Q: What does r2SCAN+rVV10//rev-vdW-DF2 give for the reaction Ni(tmeda)(C2H5)Cl* → Ni(tmeda)Cl* + C2H5* on Al/Ni-terminated NiAl(110) (tmeda: tetramethylethylenediamine) (remark: the same calculation in rev-vdW-DF2 missed its lab check)?
A: The activation barrier relative to the adsorbed reactant is 0.75 eV.

Q: What does r2SCAN+rVV10//rev-vdW-DF2 give for the reaction iPr-dad* → 2 CH3CH(CH3)NCH* on Ni/Si-terminated NiSi(111) (iPr-dad: 1,4-diisopropyl-1,4-diazabutadiene) (remark: the same calculation in rev-vdW-DF2 missed its lab check; the surface itself rearranges; the barrier may be too low, as DFT didn't follow the whole path)?
A: The activation barrier relative to the adsorbed reactant is 0.79 eV.

Task: estimate the rev-vdW-DF2 result for CHCO* dissociation to CHC* + O* at the (111) surface of iridium (remark: this method missed its lab check).
Answer: activation barrier relative to the adsorbed reactant 1.98 eV

Task: estimate the RPBE//rev-vdW-DF2 result for CNC(CH3)NC* dissociation into CH3CNC* and CN* on Rh(111).
Answer: activation barrier relative to the adsorbed reactant 2.24 eV